First-principles data

gaseous AlH2(OH)⁻, doublet, anion of: dihydrido(hydroxo)aluminium by ωB97X-D3(BJ) (remark: the ion is at best metastable) => Hirshfeld partial charge on aluminum -0.13 e, lowest Hirshfeld charge of any monatomic H ligand on the Al centre -0.25 e, maximum Hirshfeld charge q of an individual terminal H on the central Al atom -0.24 e, Hirshfeld partial charge of the OH fragment -0.38 e, Hirshfeld spin population on the Al atom 0.83, lowest Hirshfeld spin population among terminal H ligands on the Al center 0.04
amorphous phase of In-Ga-Zn-O with 3:1:2 cation stoichiometry, Zn atom (bonded to 4 O; 2.43 Å from the defect) at interstitial H (charge -1; as H on metal; nearest metals In at 1.7 Å, Zn at 2.4 Å, Zn at 2.4 Å, Zn at 2.5 Å and In at 2.8 Å) by r2SCAN meta-GGA (remark: not checked against measurements; a learned potential made the glass; usually not the lowest form at this charge; without the cell's charged background, about 0.2 eV higher per unit of positive charge; with the core hole its sign may differ) => initial-state Zn 1s binding energy relative to the average for zinc in the defect-free film -0.28 eV, Zn 1s BE shift (initial state only, same atom, defective minus pristine) -0.20 eV
a-InGaZnO₄ cooled at a rate of 270 × 10¹² K/s, O vacancy (charge +1; the missing O was bonded to 3 In and 1 Ga; nearest metals In at 2.1 Å, In at 2.3 Å, Ga at 2.7 Å, In at 2.8 Å and In at 3.6 Å) by HSE06 on r2SCAN geometries (remark: not checked against measurements; a learned potential made the glass; it may ionize in a larger cell; this form is never the stable one in HSE06) => RMS field spread σ_B of the whole In, Ga and H EPR hyperfine pattern about its center of gravity 576.0 mT, standard deviation of the full EPR spectrum due to In, Ga and H hyperfine splittings excluding the largest-contributing nucleus 32.9 mT, spin participation ratio (as a fraction of a cell of about 170 atoms) 0.027
wurtzite ZnO (P63mc), Li on Zn's site next to a vacancy of Zn, charge -2, spin 1/2, about C1 symmetry, nucleus: O with 3 Zn at 1.93 to 1.94 Å and 1 Li at 1.96 Å, 2.95 Å from the atom with the most spin by DD-PBE0 on HSE06 geometries => isotropic part of the ¹⁷O hyperfine tensor -6.25 MHz, ¹⁷O axial hyperfine parameter b with A∥ = a + 2b -4.88 MHz, C_Q(¹⁷O) 2.74 MHz, site spin magnetisation (Voronoi-cell integration) 0.026 electrons
monoclinic HfO₂, V_O defect, charge -2, spin 1, on the O site with 4 Hf at a mean 2.20 Å, about C1 symmetry, nucleus: Hf with 6 O at 2.06 to 2.28 Å, 3.86 Å from the atom with the most spin by r2SCAN on HSE06 geometries (remark: hardly checked against measurements for such a metal; the ground state is unsure; the orbital term is left out, and may be large; the isotropic part lacks core polarization) => ¹⁷⁷Hf isotropic hyperfine parameter a_iso 21.1 MHz, b(¹⁷⁷Hf) in A∥ = a + 2b 2.33 MHz
wurtzite BeO, Hᵢ–Hᵢ center, charge 0, atom: O with 4 Be at 1.61 to 1.72 Å, 1.8 Å from the defect by r2SCAN meta-GGA => net Bader charge on O in the ground state -1.71 e, Δq_Bader(O) relative to the pristine bulk 0.01 e
180-degree domain wall on (10-10) in R3c-phase LiNbO₃, the X wall, at -1% biaxial strain across the polar axis by r2SCAN+rVV10 => 2ξ (tanh wall profile) 2.0 Å
subsurface interstitial O under the Ta(110) surface, 1.6 O atoms/nm², most stable site up to 2.15 Å deep by rev-vdW-DF2 => O vibrational frequency (lowest of three modes, frozen lattice) 309 cm⁻¹, O vib. freq. (fixed host, 2nd highest of 3 modes) 341 cm⁻¹, highest of the three O normal-mode frequencies in a rigid host 621 cm⁻¹